Calculated properties

Task: estimate the r²SCAN result for Pb2Cd2SnS5 (I4mm) (+1% equibiaxial strain in (110)).
Answer: calculated band gap 0.4 eV

Q: What does r²SCAN give for Li3In2 (R-3m) (+1% equibiaxial strain in (0001)) (remark: doubtful: the differences between the cells may be largely numerical noise or rounding)?
A: The shortest distance from Li to its first shell of neighbours is 2.777 Å and the strain normal to the (0001) plane is -0.012 %.

Q: What does PBEsol+DMFT give for NiZrGeAs (P4/nmm) (+0.75% shear strain between [110] and [001])?
A: The largest lasting moment of a d shell in the paramagnet is 0.135 μB, the largest instantaneous moment of a d shell is 0.979 μB and the mass enhancement of the quasiparticles is 1.246.

Q: What does r²SCAN give for Y3Ru2Al (P4/mmm)?
A: The bulk modulus is 94 GPa.

Q: What does LDA give for InSe2 (P-3m1)?
A: The density of states within about 0.2 eV of the Fermi level is 0.558 states/eV per atom and the mean Fermi velocity is 6.808 10⁵ m/s.

Q: What does MACE-MPA-0 (machine-learned potential) give for Ba2OHI (P-1) (P-1-type order, 57% pairs of dissimilar atoms)?
A: The volume is 30 Å³/atom.

Q: What does PET-MAD-S 1.6 (machine-learned potential) give for B2PN (I-42d)?
A: The energy of formation is -0.5 eV/atom.

Task: estimate the GGA-PBEsol result for SrPbGe2O6 (Fm-3m).
Answer: energy of formation -1.9 eV/atom